the reaction CH3C(CH2)(CH3)NH2* → CH3C(CH)(CH3)NH2* + H* on Ru(0001)
functional: harmonic transition-state theory on rev-vdW-DF2
remark: this method missed its lab check on barriers
log₁₀ of the forward rate constant kf (s⁻¹) at 200 °C: 10.5
log₁₀ of the forward rate constant kf (s⁻¹) at 300 °C: 11.0
log₁₀ of the forward rate constant kf (s⁻¹) at 400 °C: 11.4
log10 kb (s⁻¹ per site, unit coverages) at 300 °C: 6.8

reaction Ni(tmeda)Cl2* + SiI3* → Ni(tmeda)Cl* + SiClI3* on Si-terminated NiSi2(111), tmeda: tetramethylethylenediamine
functional: harmonic transition-state theory on rev-vdW-DF2
remark: this method missed its lab check on barriers; the path may rise further; only an estimate, as no saddle converged
base-10 logarithm of the per-site forward rate constant in s⁻¹ at 200 °C and unit coverages: 3.7
base-10 logarithm of the per-site forward rate constant in s⁻¹ at 300 °C and unit coverages: 5.1
base-10 logarithm of the per-site forward rate constant in s⁻¹ at 400 °C and unit coverages: 6.2
log10 kb (s⁻¹ per site, unit coverages) at 300 °C: 1.1

*AlH2F → *AlH2 + *F on RuAl(100) (Al-terminated)
functional: harmonic transition-state theory on rev-vdW-DF2
remark: this method missed its lab check on barriers
log₁₀ of the forward rate constant kf (s⁻¹) at 200 °C: 5.0
log₁₀ of the forward rate constant kf (s⁻¹) at 300 °C: 6.4
log₁₀ of the forward rate constant kf (s⁻¹) at 400 °C: 7.3
log10 kb (s⁻¹ per site, unit coverages) at 300 °C: 8.3
log10 of the fraction of gas-phase collisions with the surface that lead to reaction at 300 °C: 0.0

surface reaction RhCl(CO)_ads → RhCl_ads + CO_ads on Rh(111) with an I precoverage of 4.0 × 10¹⁴ atoms/cm², slab cell with a surface area of 1.01 nm²
functional: harmonic transition-state theory on RPBE//rev-vdW-DF2
remark: the barrier may be too high, as the path starts above the reactants' lowest state; the saddle has no imaginary mode on a rigid slab
log₁₀ of the forward rate constant kf (s⁻¹) at 200 °C: 5.0
log₁₀ of the forward rate constant kf (s⁻¹) at 300 °C: 6.3
log₁₀ of the forward rate constant kf (s⁻¹) at 400 °C: 7.2
log10 kb (s⁻¹ per site, unit coverages) at 300 °C: 7.6

MoONCl3* dissociation to MoOCl3* and N* on β-Mo2N(001) (Mo/N termination)
functional: harmonic transition-state theory on r²SCAN+rVV10//rev-vdW-DF2
remark: the same calculation in rev-vdW-DF2 missed its lab check on barriers; the saddle has no imaginary mode on a rigid slab; the program warned about an electronic state
log₁₀ of the forward rate constant kf (s⁻¹) at 200 °C: -5.3
log₁₀ of the forward rate constant kf (s⁻¹) at 300 °C: -2.2
log₁₀ of the forward rate constant kf (s⁻¹) at 400 °C: 0.0
log10 kb (s⁻¹ per site, unit coverages) at 300 °C: -14.7

CH3CH* → CH3C* + H* on Pt(111)
functional: harmonic transition-state theory on optB88-vdW//rev-vdW-DF2
remark: the same calculation in rev-vdW-DF2 missed its lab check on barriers
log₁₀ of the forward rate constant kf (s⁻¹) at 200 °C: 10.6
log₁₀ of the forward rate constant kf (s⁻¹) at 300 °C: 10.9
log₁₀ of the forward rate constant kf (s⁻¹) at 400 °C: 11.2
log10 kb (s⁻¹ per site, unit coverages) at 300 °C: 3.5

the reaction SiClI2* → SiI2* + Cl* on Si-terminated tetragonal WSi2(112)
functional: harmonic transition-state theory on optB88-vdW//rev-vdW-DF2
remark: the same calculation in rev-vdW-DF2 missed its lab check on barriers; no saddle was found on the path
log₁₀ of the forward rate constant kf (s⁻¹) at 200 °C: 9.9
log₁₀ of the forward rate constant kf (s⁻¹) at 300 °C: 10.5
log₁₀ of the forward rate constant kf (s⁻¹) at 400 °C: 11.0

elementary step BH3* + F* ⟶ BH2* + HF* on F-precovered Mo(110) at 7.1 F per nm², slab cell with a surface area of 1.12 nm²
functional: harmonic transition-state theory on r²SCAN+rVV10//rev-vdW-DF2
remark: the same calculation in rev-vdW-DF2 missed its lab check on clean surfaces' barriers; the layer rearranges into a higher form than its reference, and a lower one may exist
base-10 logarithm of the per-site forward rate constant in s⁻¹ at 200 °C and unit coverages: -2.3
base-10 logarithm of the per-site forward rate constant in s⁻¹ at 300 °C and unit coverages: 0.5
base-10 logarithm of the per-site forward rate constant in s⁻¹ at 400 °C and unit coverages: 2.6